DFT results

[PET-OMAD-S (machine-learned potential)] Pt3B2 (R-3c, no. 167): average volume per atom = 12.1 Å^3/atom
[r2SCAN meta-GGA] La3AlO (Pm-3m, no. 221): density of states N(E) averaged over approximately E_F ± 0.4 eV = 0.650 states/eV per atom
[HSE06 hybrid DFT] RaCuB2O5 (C2, no. 5), Al-on-Cu substitution (Al_Cu), dopant: Al, 12.5% (remark: doubtful: the k-mesh, or the interpolation on it, may be too coarse): theoretical energy separation between the highest filled and lowest empty states = 0.033 eV
[r2SCAN meta-GGA] germanium(IV) sulfide (P42/nmc, no. 137), C-on-S substitution (C_S), sublattice concentration 1/16 (remark: doubtful: it includes the strain energy of another functional's geometry): substitution energy E_sub = 4.49 eV
[MACE-MPA-0 (machine-learned potential)] La2AgZn4Ge3 (C222), Al substituting for Ge (4-fold site), 1 in 9: substitution energy E_sub = -0.18 eV
[PBEsol+D3] caesium hexafluorobromate (R-3m, no. 166), (11-20) facet, t_film = 8.6 Å (remark: doubtful: it includes the strain energy of another functional's geometry): specific surface energy = 0.24 J m-2
[r2SCAN+rVV10] Ta2Mo3S5Se5 (P1, no. 1), Cr-on-Mo substitution (Cr_Mo) (next to 4 S and 2 Se), sublattice concentration 1/6: a-axis length = 3.303 Å, lattice parameter b = 6.549 Å, c-axis length = 14.37 Å, average nearest-neighbor distance at the 6-coordinate dopant site = 2.375 Å, per-atom volume change ΔV/V_0 = -0.796 %
[GGA-PBEsol] TaPdCu4 (F-43m, no. 216), Hf-on-Ta substitution (Hf_Ta), sublattice concentration 1/4 (remark: doubtful: the average over energy may be far from the value at the Fermi level itself, and can even change the other way): density of states N(E) averaged over approximately E_F ± 0.4 eV = 0.467 states/eV per atom
[TM] tetragonal silver indium diselenide, Ti-on-In substitution (Ti_In), sublattice concentration 1/8 (remark: doubtful: it includes the strain energy of another functional's geometry): substitution energy E_sub = -0.64 eV
[GGA-PBEsol] BaIrNiZn (R3m, no. 160), (11-20) facet, t_film = 8.5 Å: specific surface energy = 1.27 J m-2
[PBEsol+DMFT] AlTiTaO6 (P42nm, no. 102), (100) facet, t_film = 9.2 Å: largest persistent d-electron local moment in the paramagnet = 0.000 μ_B, maximum equal-time d-shell moment = 1.189 μ_B
[HSE06 hybrid DFT] NiCu3 (P4/mmm, no. 123), (110) facet, t_film = 8.8 Å: density of states N(E) averaged over approximately E_F ± 0.2 eV = 0.328 states/eV per atom
[mBEEF] Ag3GeS4 (I-42m), neutral He interstitial, 32-atom cell: density of states N(E) averaged over approximately E_F ± 0.4 eV = 0.529 states/eV per atom
[r2SCAN meta-GGA] Ag2FeGeSe4 (Pmn21, no. 31): largest on-site spin moment = 3.282 μ_B
[SevenNet-l3i5 (machine-learned potential)] ScHfPd4Ga2 (P-6m2), neutral O interstitial, 32-atom cell, from the pure elements: E_form = -2.02 eV
[r2SCAN+D4] CuIn2AsSe2 (I-4m2, no. 119), (100) facet, t_film = 8.4 Å: EA = 4.41 eV
[GGA-PBEsol] Ga6PAs2Sb3 (Cm, no. 8), neutral Sb interstitial (Sb_i), relative to the pure elements, supercell of 36 atoms (remark: doubtful): E_form = 2.99 eV
[DFT-LDA] Ir2Si (Pnma), (100) surface, 13.1 Å film: work function = 5.22 eV
[r2SCAN+D3(BJ)+SOC] NaTlO2 (I41/amd, no. 141), Zn-on-Na substitution (Zn_Na), sublattice concentration 1/8 (remark: doubtful: it includes the strain energy of another functional's geometry): substitution energy E_sub = 1.07 eV
[PET-MAD-S 1.6 (machine-learned potential)] AgCu (P4/nmm, no. 129): average volume per atom = 14.4 Å^3/atom
[HSE06 hybrid DFT] Y3PdAuAgIn3 (P3, no. 143), neutral In on the Y site (In_Y), calculated in a cell of 27 atoms: density of states N(E) averaged over approximately E_F ± 0.4 eV = 0.355 states/eV per atom
[r2SCAN+SOC] Rh4PdAl5 (P4/mmm, no. 123), neutral Pd on the Rh site (Pd_Rh) (site 2 of 2), calculated in a cell of 40 atoms: density of states N(E) averaged over approximately E_F ± 0.4 eV = 0.316 states/eV per atom
[M08-SO] In5NP4 (Cm, no. 8), neutral vacant P site (Va_P) (site 3 of 4), calculated in a cell of 30 atoms: theoretical largest eigenvalue gap in the neighborhood of the Fermi level = 0.256 eV, theoretical energy separation between the highest filled and lowest empty states = 0.000 eV
[HSE06 hybrid DFT] Hf2ZrNbN4 (Pmm2, no. 25): density of states N(E) averaged over approximately E_F ± 0.4 eV = 0.271 states/eV per atom